Simulation summary

Tl2Co4O7 [Imm2] by r²SCAN+U → cell volume per atom 13.6 Å3/atom
P$_2$H$_4$S$_2$ [No. 15] by r²SCAN+D4 → cell volume per atom 16.6 Å3/atom
LuAcS$_3$ [No. 62] by r²SCAN+rVV10 → relative mass loss Δm/m$_0$ for the first S removal step 5.1 %
MoReB [No. 69], (111) slab by r2SCAN → work function Φ 4.39 eV
Tl$_2$SnCl$_6$ (thallium hexachlorostannate) [No. 225] by DD-r²SCANH with spin-orbit coupling → E$_g$^dir − E$_g$ (DD-r2SCANH) 0.26 eV
Lu$_3$Ni$_2$ [No. 148] by r2SCAN → density 10.42 g/cm3, formation energy with respect to competing phases 14 meV per atom, cohesive energy 4.82 eV atom⁻¹, Fermi-level density of states 0.95 per eV per atom
ilmenite-type silver antimonate by r²SCAN+U → net spin moment 0.00 μB/atom
Co$_3$ZnH [No. 160] by PBEsol → net spin moment 0.00 μB/atom